Calculated properties

crystal  symmetry  case  functional  density of states within about 0.4 eV of the Fermi level [states/eV per atom]
Rh2NbTa5  P-4m2, No. 115  neutral antisite Ta on the Rh sublattice (Ta_Rh), supercell of 32 atoms  PBEsol  0.716